B3LYP run on BaSr₃AsSe₂I in Pm finished: V/N = 36 Å^3/atom
PBEsol run on CsRbNa4Cu2S4 in Cmmm finished: V/N = 27 Å^3/atom